First-principles data

B2GP-PLYP-D3(BJ)//ωB97X-D3(BJ) predicts that dissociative electron ionisation of an isolated SeO2F molecule giving neutral SeOF, O⁺ and 2 outgoing electrons (remark: not checked against measurements) has a 0 K thermochemical limit for the reaction of 16.04 eV.
HSE06 on r2SCAN geometries gives an In atom (bonded to 5 O; 2.85 Å from the defect) at interstitial H (charge -1; as a hydroxyl; nearest metals Ga at 2.6 Å, Ga at 2.6 Å, In at 2.8 Å, Ga at 3.1 Å and Ga at 3.1 Å) in amorphous In-Ga mixed oxide with a molar In-to-Ga ratio of 1:5 (remark: such values missed their lab check, which had only other elements; a learned potential made the glass; metals trap two of the electrons, and in HSE06 such forms are almost never as stable as charge +1) a C_Q(¹¹⁵In) of 145 MHz.
rev-vdW-DF2 gives the reaction Al(CH3)2F* → Al(CH3)2* + F* on Al/Ni-terminated NiAl(110) (remark: this method missed its lab check; the top lies below the separated reactants or products) an Ea from the adsorbed reactant of 0.53 eV and a TS energy vs. gas-phase reactant of -0.74 eV.
HSE06-D3(BJ)//r2SCAN+rVV10 predicts that the reaction O-H* + Ru(PhEt)(Et-chd) → O-Ru(PhEt)(Et-chd·H)* (Ru(PhEt)(Et-chd) = (1-ethyl-1,4-cyclohexadiene)(ethylbenzene)ruthenium) at a full inhibitor layer of butylphosphonic acid (bound by BuPO3H2 + OH* → PC4H10O3* + H2O; 3.4 per nm²), less one molecule per cell, on amorphous SiO2 with 4.1 OH per nm² (1.45 nm² cell) (remark: not checked against measurements; a spectator ligand has slipped on or left its metal; an unconfirmed saddle; one patch of a glass that a learned potential made; the slab has a lower form) has a transition-state level, with the zero of energy at the separated reactants of 0.86 eV, a barrier height measured from the adsorbed state of 1.93 eV and a change in transition-state energy due to the inhibitor (inhibited − uninhibited, most favorable site on each) of 1.67 eV.
r2SCAN+rVV10 predicts that monoclinic (P21/c) Hf0.5Zr0.5O2 (clamped to the polar phase's (001) plane at +3% biaxial strain, in its own lowest orientation, one quasi-random Hf16Zr16O64 cell) has an average Bader charge per Hf atom of 2.72 e, an average Bader charge per Zr atom of 2.69 e and an average Bader charge per O atom of -1.35 e.
harmonic transition-state theory on optB88-vdW//rev-vdW-DF2 gives the conversion of adsorbed CH3CH(CH3)NC(CH3)N and adsorbed oxygen into adsorbed CH3C(CH3)NC(CH3)N and adsorbed OH on Cu(111) (remark: the same calculation in rev-vdW-DF2 missed its lab check on barriers) a lg(kf/s⁻¹) at 200 °C, site-normalised, unit coverages of 3.9, a lg(kf/s⁻¹) at 300 °C, site-normalised, unit coverages of 5.5, a lg(kf/s⁻¹) at 400 °C, site-normalised, unit coverages of 6.6 and a base-10 logarithm of the per-site reverse rate constant in s⁻¹ at 300 °C and unit coverages of 2.2.
a collision-limit estimate on r2SCAN-D4//PBE0-D3(BJ) with Lindemann falloff predicts that the gas-phase reaction Ru(chd)(CO)3 → Ru(chd)(CO)2 + CO (chd: 1,3-cyclohexadiene) (remark: not checked against measurements) has a log10 of an upper bound on the rate constant in s⁻¹ at 300 °C, in 100 Pa of N2 of 1.9.
rev-vdW-DF2 gives the reaction SiClOCH(CH2N(CH3)2)(CH3)* → dmap* + SiCl* on Ni/Si-terminated NiSi(111) (dmap: 1-dimethylamino-2-propoxide) (remark: not checked against measurements) a reaction energy E_rxn, non-interacting separate adsorbates of -0.53 eV.
PBE0-D3(BJ) gives the gas-phase reaction Si(nPr)(OMe)3 + HF → SiF(OMe)3 + C3H8 an imaginary frequency of the transition state (absolute value) of 837 cm⁻¹, a breaking F-H bond length in the transition state of 1.228 angstrom, a breaking Si-C bond length in the transition state of 2.102 angstrom, a dTS(C-H), forming bond of 1.303 angstrom and a dTS(Si-F), forming bond of 2.016 angstrom.
PBEsol on rescaled r2SCAN geometries predicts that a free-standing 0.42 nm thick (111) film of RuSi (Pm-3m) (5 atomic layers, both faces Si-terminated, 300 K, current along [10-1]) (remark: not checked against measurements) has a G_ball/W (ΔEF = -0.2 eV) of 3.91 G₀/nm, a G_ball/W (ΔEF = -0.1 eV) of 4.18 G₀/nm, a G_ball/W (ΔEF = +0.1 eV) of 5.09 G₀/nm and a G_ball/W (ΔEF = +0.2 eV) of 3.95 G₀/nm.
r2SCAN+rVV10 predicts that a C atom (bonded to 3 H and N; 5.1 Å above the adsorbate-free surface's top heavy atom; one of 4 alike) of intact adsorbed Sn(NMe2)4 on bare Mo(110) slab (areal coverage of 0.89 per square nanometer) (remark: at best metastable, as a reacted form is lower) has a smallest bond length d(C–H) of 1.09 angstrom, a maximum C–H bond length of 1.10 angstrom and a d_C-N of 1.45 angstrom.
rev-vdW-DF2//r2SCAN+rVV10 gives the reaction Si-H* + Hf(NEtMe)4 → Si-Hf(NEtMe)3* + HNEtMe (Hf(NEtMe)4 = tetrakis(ethylmethylamido)hafnium) on H-terminated Si(100)-(2×1), one H per surface dimer atom (lateral cell area: 1.18 nm²) (remark: r2SCAN+rVV10 missed its lab check on barriers; crowded by its periodic images) a barrier height measured from the adsorbed state of 0.52 eV and a transition-state level, with the zero of energy at the separated reactants of -0.23 eV.
LDA on r2SCAN+rVV10 geometries predicts that a P4mm BaTiO3(001) ferroelectric capacitor with RuO2-terminated SrRuO3(001) top and bottom electrodes in short circuit (single-domain BaO-terminated slab at -2% biaxial misfit strain, 17 cation layers thick, cubic perovskite SrRuO3 constrained to the slab's in-plane lattice, abrupt contacts) (remark: not checked against measurements; sensitive to spin; carriers spilled into the film in r2SCAN+rVV10, so barriers and fields reflect a pinned band edge, not the interface) has an electric field across the film thickness (negative when opposing the polarisation) of -3.5 MV/cm.
r2SCAN on r2SCAN+rVV10 geometries predicts that a C atom (bonded to 3 H and Si; one of 3 alike) of gaseous vinyltrimethylsilane (SiMe3(vinyl)) (isolated molecule) has a Bader atomic charge q(C) in the electronic ground state of -0.72 e and a Bader charge of C with the core hole (hole charge included) of -1.40 e.
ωB97M-V/SMD//B3LYP-D4 predicts that the aqueous cleavage of the Si-N bond of Si(NHSiH3)(OSiH3)(OH)-NHSiH3 (a cluster model of silicon oxynitride) by acid hydrolysis with H3O⁺ (3 further explicit waters, etchant at 1 mol/L, associative path) (remark: this method missed its lab check) has an E_elec(RC) rel. to isolated reactants of -44.0 kJ/mol, an electronic energy of transition state 1 (silicon–oxygen bond formation) referenced to the infinitely separated reactants of -32.1 kJ/mol, a first-intermediate (adduct) electronic energy relative to the free reactants of -55.6 kJ/mol, a TS2 electronic energy (H transfer, vs. free reactants) of -37.4 kJ/mol, an INT2 (adduct) electronic energy relative to infinitely separated reactants of -41.4 kJ/mol and an electronic energy of the third saddle point (H transfer) relative to the separated-reactant limit of -33.2 kJ/mol.
rev-vdW-DF2 gives ring opening of adsorbed cyclo[C(O)CCHCHCCHCHCH2] to CCHCHCCHCHCH2CO* on Rh(211) (remark: this method missed its lab check) an Ea from the adsorbed reactant of 0.31 eV.
DFT-r2SCAN predicts that Si_W at the (114)[1-10] symmetric tilt grain boundary in C11b WSi2 (most favourable site, one antisite defect per 0.82 nm²) has a nearest-neighbor Si-Si separation around the Si antisite of 2.35 angstrom, a nearest-neighbor Si-W distance from the antisite atom of 2.62 angstrom, a Si antisite Bader charge of -0.05 e and a Voronoi volume at the Si antisite site of 14.8 Å³.
r2SCAN+rVV10 predicts that the reaction N-H* + N-SiH2(NEt2)* → (N)2SiH2* + HNEt2 (later ligand exchange; following N-H* + SiH2(NEt2)2 → N-SiH2(NEt2)* + HNEt2; the grafted Si is bonded to one NH of the surface) on β-Si3N4(0001) with 6.0 NH2 and 6.0 NH per nm² (1.50 nm² cell) has a Bader partial charge of the reacting silicon atom at the transition state of 3.06 e.
transition-state theory on r2SCAN-D4//PBE0-D3(BJ) with Lindemann falloff predicts that the gas-phase reaction Al(dmap)I2 → Al(CH3)I2 + CH3N(CH3)CH2CHO (dmap: 1-dimethylamino-2-propoxide) (remark: the same calculation in ωB97M-V missed its lab check on main-group rates; the saddle lies below the separated products) has a log₁₀ of the unimolecular rate constant k_uni (s⁻¹) at 300 °C in 100 Pa of N2 of -11.0.
HSE06 on r2SCAN+rVV10 geometries gives TiO2 (brookite, 2 Ce in place of Ti per 8 f.u. cell) (single quasirandom configuration, fully relaxed at zero pressure) (remark: the same calculation in r2SCAN+rVV10 missed its lab check; the rutile cell is partly reconstructed; these methods wrongly put other TiO2 phases below rutile; the brookite cell's phonons weren't tested) a total energy referenced to the rutile polymorph of -73.7 meV per formula unit.
dielectric-dependent range-separated hybrid r2SCAN predicts that Sb_Sn point defect in unsupported puckered 2D SnSe has a most stable charge state for EF at midgap of 1 e, a most positive thermodynamically stable charge of 1 e and a stable charge state, min. of -1 e.
DFT-r2SCAN gives HfSiSe (P4/nmm, #129) (r2SCAN-relaxed structure) a ballistic-limit conductance per cross-sectional area, current crossing the (001) plane of 0.0771 ×10¹⁵ S/m², a ballistic-limit conductance per cross-sectional area, current crossing the (100) plane of 0.303 ×10¹⁵ S/m², a ballistic-limit conductance per cross-sectional area, current crossing the (110) plane of 0.275 ×10¹⁵ S/m², a ballistic-limit conductance per cross-sectional area, current crossing the (101) plane of 0.287 ×10¹⁵ S/m² and a ballistic-limit conductance per cross-sectional area, current crossing the (111) plane of 0.267 ×10¹⁵ S/m².
r2SCAN+rVV10 predicts that the reaction H(surface) + 1/2 Br2(g) → Br(surface) + 1/2 H2(g) on Si0.5Ge0.5(100)-(2×1) surface with one H on each dimer atom, after Br has replaced 1.6 H per nm² (lateral cell area of 1.23 nm²) (remark: this method missed its lab check on metals; one random arrangement of the alloy) has a ΔEr averaged over coverage from 0 to this value of -1.45 eV.
DFT-r2SCAN predicts that Al_N in VN (P-6m2, #187) (remark: a structure wasn't relaxed in its final electronic state) has a partial charge on aluminum from Bader analysis of 1.43 e, a local magnetic moment on Al of 0.0 μB, a V_rel of 12.7 Å³, a shortest aluminum-vanadium distance of 2.22 angstrom and a shortest aluminum-nitrogen distance of 2.63 angstrom.
r2SCAN+rVV10 gives Y-doped monoclinic Hf0.5Zr0.5O2 (P21/c) with Y on 6.25% of cation sites and charge-compensating vacancies on 1.56% of O sites (epitaxial constraint: polar phase (001), biaxial strain +2%, orientation of lowest energy for this phase, 1 SQS, Hf15Zr15Y2O63) (remark: not checked against measurements) an energy above the polar Pca2_1 film of -60.3 meV per formula unit.
binary-encounter-Bethe (BEB) theory on Hartree-Fock orbitals with an ωB97M-V threshold gives gaseous cyclohexene (remark: not checked against measurements) a total electron-impact ionization cross section at 10 eV of 0.185 Å², a total electron-impact ionization cross section at 12 eV of 0.569 Å², a total electron-impact ionization cross section at 15 eV of 1.80 Å², a total electron-impact ionization cross section at 20 eV of 4.87 Å², a total electron-impact ionization cross section at 30 eV of 9.63 Å² and a total electron-impact ionization cross section at 50 eV of 13.7 Å².
ωB97X-D3(BJ) gives gaseous SiCl3(OiPr)⁻ (doublet, anion of: trichloro(isopropoxy)silane) a min. Si-Cl distance (centre to ligand) of 2.136 angstrom, a largest Si–Cl separation between centre and ligand of 2.299 angstrom, a distance between the silicon and oxygen atoms of 1.657 angstrom, a smallest Cl–Si–Cl bond angle of 97 degrees, a largest angle subtended at Si by two Cl atoms of 157 degrees and a θ_min(Cl–Si–O) of 95 degrees.
PBE0-D3(BJ) gives the gas-phase reaction Pd(PF3)2 → Pd(PF3) + PF3 a reactant Pd-P distance to the leaving group of 2.209 angstrom, a total Mayer-Wiberg bond order to the leaving ligand of 0.67, a relaxed force constant of the breaking bond of 163 N/m, a Q_Bader(L), L = leaving ligand, reactant geometry of 0.06 e and a vertical bond dissociation energy, electronic energy only of 142 kJ/mol.
rev-vdW-DF2//r2SCAN+rVV10 gives the reaction C2H4(g) → C2H4* (addition to dangling bonds; one C atom bonds to each site) at an atom of a step's edge and the lower terrace's nearest (bare C and bare Si) on otherwise H-terminated 4H-SiC(0001) with bilayer steps (2.62 nm² slab cell) (remark: r2SCAN+rVV10 missed its lab check on barriers) a ΔE‡ (from the adsorbed state) of 0.13 eV, a ΔE‡ measured from the infinitely separated reactants of -0.11 eV, an Ea,rev of 3.68 eV and an overall reaction barrier, maximum energy rise from any state to a subsequent state of 0.13 eV.
HISS gives an As_2O≡Ga• centre near the interface of Al2O3 on Ga-terminated GaAs(001) (0.8 Å into the GaAs from interface 1, the upper cation-terminated (001) face of GaAs against Al2O3, total charge 0, reaction: Ga• + H2O → Ga-OH + H) (remark: one path at one site in one model; the released atom ends up bonded, not free; an end point may not be fully relaxed; the products have a lower arrangement; not checked against measurements) a reaction energy of 0.53 eV.
ωB97M-V//ωB97X-D3(BJ) gives the gas-phase ion-pair formation e⁻ + GaCl3(NHMe2) → GaCl2(NHMe2)⁺ + Cl⁻ + e⁻ (remark: not checked against measurements) a 0 K thermochemical limit for the reaction of 7.34 eV.
rev-vdW-DF2 gives the sublimation HfI4(s) → HfI4(g) (chain structure, space group C2/c, 4 formula units per primitive cell) (remark: this method missed its lab check on differences between like compounds; probably too high, as the crystal has no thermal expansion or disorder; the crystal's vibrations may need more k-points) an entropy of sublimation at 298 K and 1 bar of 192 J/(mol K).